Al5InAs6 [P-31m], uniaxial strain ε = -2% along [1-100] by PET-OMat-S (machine-learned potential) → volume 19.5 Å³ per atom
Ga4NP2Bi [R3m] by r2SCAN+SOC → volume 20.4 Å³ per atom
Mg2Zn2SnWO8 [C2/m] by LDA (remark: doubtful: it includes the strain energy of another functional's geometry) → energy of formation -2.24 eV per atom
Al5N2As2Sb [R3m] by r2SCAN (remark: doubtful) → density of states within about 0.2 eV of the Fermi level 0.173 states/eV per atom
Zn2Si [Fm-3m], under biaxial strain of -1% in the (001) plane by HSE12s → volume 17.2 Å³ per atom
hR24-WB3 [R-3m] by PET-OMAD-S (machine-learned potential) → bulk modulus 268 GPa
Ta5Pt [C2/m], under biaxial strain of -0.75% in the (100) plane by optB88-vdW → density of states within about 0.2 eV of the Fermi level 0.657 states/eV per atom, energy relative to the unstrained cell 1.593 meV/atom, mean in-plane stress, positive in tension -2.149 GPa
BaAgAl [P4/nmm], at the lattice parameters of BaAgSn by HSE06 → density of states within about 0.2 eV of the Fermi level 0.855 states/eV per atom
Bi2Sn3P6 [R3m] by LDA → density of states within about 0.4 eV of the Fermi level 0.278 states/eV per atom
PdPtAg2 [F222] by HSE06 → density of states within about 0.4 eV of the Fermi level 0.368 states/eV per atom, highest zone-centre vibration of the computed cell 194.2 cm⁻¹, energy of mixing from PdAg and PtAg in the I41/amd structure 6.721 meV/atom
Al3PAs2 [P3m1], at a pressure of 6 GPa by RS-DDH → calculated smallest direct gap 3.214 eV
BaSrCaWO6 [F-43m], on the lattice of BaSrCaSeO6 by HSE06+BSE → binding energy of the lowest direct exciton 1.080 eV, energy of the lowest bright exciton 3.917 eV, refractive index at 589 nm with excitons 2.150